Within r²SCAN, Mg2In2S5 [#164] is found to have an energy separation between the highest and second-highest valence bands at the VBM k-point of 0.00 eV, a minimum CB to CB+1 separation ΔE_min around the CBM of 0.73 eV, a smallest energy separation to the next band among states near the valence band maximum of 0.00 eV and a r²SCAN mean in-plane hole mass of 1.70 mₑ.
Within r²SCAN, scandium oxybromide (ScOBr) [#59] is found to have an energy separation between the highest and second-highest valence bands at the VBM k-point of 0.05 eV and a smallest energy separation to the next band among states near the valence band maximum of 0.00 eV.
Within r²SCAN, InSn2Ta3O10 [#123] is found to have an energy separation between the highest and second-highest valence bands at the VBM k-point of 0.48 eV, a minimum CB to CB+1 separation ΔE_min around the CBM of 0.00 eV, a smallest energy separation to the next band among states near the valence band maximum of 0.31 eV, an absolute CBM offset between spin channels of 0.00 eV and a splitting between the spin-up and spin-down valence band maxima of 0.00 eV.
TlGeSbO6 [#149] was studied in r²SCAN, where its energy separation between the highest and second-highest valence bands at the VBM k-point equals 0.46 eV, its smallest energy separation to the next band among states near the valence band maximum equals 0.10 eV, its absolute CBM offset between spin channels equals 0.00 eV and its splitting between the spin-up and spin-down valence band maxima equals 0.00 eV.
Within r2SCAN+rVV10, alpha-zirconium nitride iodide [#59] is found to have an energy separation between the highest and second-highest valence bands at the VBM k-point of 0.22 eV, a minimum CB to CB+1 separation ΔE_min around the CBM of 1.66 eV, a smallest energy separation to the next band among states near the valence band maximum of 0.15 eV, an absolute CBM offset between spin channels of 0.00 eV, a splitting between the spin-up and spin-down valence band maxima of 0.00 eV and an electron effective mass averaged in the layer plane of 0.31 mₑ.
Within r2SCAN+rVV10, CaIn2Te3I2 [#156] is found to have an energy separation between the highest and second-highest valence bands at the VBM k-point of 0.61 eV, a minimum CB to CB+1 separation ΔE_min around the CBM of 0.32 eV, a smallest energy separation to the next band among states near the valence band maximum of 0.11 eV and an electron effective mass averaged in the layer plane of 0.41 mₑ.